Si dangling bond (backed by two N and one O) with P in place of the Si near the interface of Si4O5N2 on Si(001), 4.1 Å deep in a-Si4O5N2, measured from interface 1 | r²SCAN (remark: one site in one model; includes a wider rearrangement of the stack; not checked against measurements) | passivation reaction energy (negative if exothermic) exchanging atoms with black P and Si (Fermi level at mid-gap of Si): 0.64 eV
a Si dangling bond (backed by three O) with P in place of the Si near the interface of nitrided SiO2 on Si(001), 5.9 Å into the amorphous SiO2 from interface 1 | HSE06 (remark: one site in one model; not checked against measurements) | passivation reaction energy (negative if exothermic) exchanging atoms with black P and Si (Fermi level at mid-gap of Si): 0.84 eV